First-principles data

crystal  symmetry  method  remark  formation energy referenced to the R-3m phases of In3N2 and Hf3N2 [meV/atom]
InHf2N2  P2/m  SCAN+rVV10  doubtful: the cell and its end members may not have kept one structure  -196.7